Computed values

## Al2 Ti1, slab cut parallel to the (001) plane, about 12 Å thick, with Si for the outermost Al
GGA-PBE results
Fermi-level density of states: 0.557 states/eV per atom

## zinc blende cadmium sulfide (110), 6.3 Å film
GGA-PBE results
surface energy per unit area: 0.38 J/m^2

## Al1 Ga2 In1 O6 (space group R3)
SevenNet-0 (machine-learned potential) results
heat of formation: -2.05 eV/atom

## Ga3 In1 Se3 Te1 (space group P3m1), neutral Se vacancy defect (Vac_Se) (site 1 of 3), under -2.4% of biaxial strain in the (0001) plane (on the ordered crystal's own axes), 32-atom cell
PBE+D3(BJ) results
mean radial displacement of the defect's first coordination shell (positive outward): -0.174 Å
max. displacement of host atoms: 0.176 Å

## Cd2 Hg1 Se1 Te2 (11-20) (space group P3m1), 4.5 Å film
HSE results
ionization potential: 5.79 eV

## La3 Nb1 O14 Ta1 Y3 (space group P1)
SevenNet-0 (machine-learned potential) results
heat of formation: -3.38 eV/atom

## InTe (indium monotelluride), free-standing 2D crystal
HSE06@PBE results
calculated bandgap: 1.88 eV

## HfZrO4 (HZO) (space group P2_1), (100) slab, 10.1 Å film
SevenNet-l3i5 (machine-learned potential) results
surface energy per unit area: 1.60 J/m^2

## Bi2 Sn1 Te4, free-standing 2D crystal
B3LYP results
calculated largest Eg near the Fermi energy: 1.450 eV
calculated HOMO-LUMO gap: 1.450 eV

## MnB (manganese monoboride), slab cut parallel to the (001) plane, about 8 Å thick
GGA-PBE results
E_vac − EF: 4.82 eV

## CuAl2-type chromium diantimonide (101), 10.6 Å film
r²SCAN results
net magnetic moment μ: 0.98 μB/atom

## S1 Se1 Te4 Zn6 (space group C222)
Stillinger-Weber (force field) results
polycrystalline shear wave velocity: 2.284 km s⁻¹
elastic Debye temperature θD: 257.2 K

## 2H-GaCuO2
GGA-PBE results
cell length a: 3.017 Å
unit-cell edge length c: 11.54 Å
crystal density: 6.032 g/cc
average nearest-neighbour interatomic distance: 1.905 Å
minimum nearest-neighbour distance: 1.868 Å
observed: GaCuO2 (R-3m): density = 6.034 g/cm³ (X-ray)

## Ge1 Si1 W1 (010) (space group Cmcm), 12.1 Å film
GGA-PBE results
mean density of states in a window of roughly ±0.2 eV centred on EF: 0.527 states/eV per atom

## Fe1 Mo2 (11-20) (space group P-3m1), 10.9 Å film
EAM (force field) results
surface energy per unit area: 2.00 J/m^2

## orthorhombic NiGe (space group Pnma), (100) surface, 10.6 Å film
r²SCAN results
remark: doubtful: it includes the strain energy of another functional's geometry
surface energy per unit area: 1.96 J/m^2